TaW$_2$Mo (Imm2, No. 44) was studied in DFT (PBEsol) (remark: doubtful: differences from other cells or methods may come from unequal k-meshes, smearings or other settings; without LO-TO splitting), where its highest-frequency Γ mode without LO–TO splitting equals 249 cm⁻¹.
Within r2SCAN meta-GGA, rock-salt MgSe (Fm-3m) (+3% biaxial strain in the (110) plane) is found to have a crystallographic density D$_x$ of 4.022 g cm⁻³, a mean distance to the closest neighbouring atom of 2.754 Å, a shortest Mg–neighbor distance in the first coordination shell of 2.754 Å, a maximum first-shell bond length around magnesium of 2.814 Å and an out-of-plane strain ε$_⊥$ for the (110) orientation of -1.444 %. Experiment gives unstrained MgSe (halite type, Fm-3m) a density of 4.27 g/cm³.
Ba$_2$Mg$_3$O$_5$ (Immm, No. 71) was studied in r2SCAN meta-GGA, where its computed band-gap energy equals 2.17 eV.
Within WC, ordered Sc$_{0.5}$In$_{0.5}$N (Pmmn, No. 59) (remark: doubtful) is found to have a m$_h$* (harmonic average over directions) of 0.589 m0.